Calculated properties

With r2SCAN with spin–orbit coupling, we obtain for orthorhombic TiNiGe in Pnma, #62 (r2SCAN structure, axes b < a < c) a ballistic conductance per unit area across the (001) plane of 0.0560 ×10¹⁵ S/m², a ballistic conductance per unit area across the (100) plane of 0.0429 ×10¹⁵ S/m², a ballistic conductance per unit area across the (010) plane of 0.0765 ×10¹⁵ S/m², a ballistic conductance per unit area across the (110) plane of 0.0715 ×10¹⁵ S/m², a ballistic conductance per unit area across the (101) plane of 0.0509 ×10¹⁵ S/m² and a ballistic conductance per unit area across the (011) plane of 0.0734 ×10¹⁵ S/m².

With CCSD(T)//PBE0-D3(BJ), we obtain for the gas-phase reaction Hf(NMe2)3(dmae) → Hf(NMe2)3 + dmae (dmae: 2-dimethylaminoethoxo) (remark: not checked against measurements) a ΔH_diss(298 K) of the bond of 558.5 kJ/mol.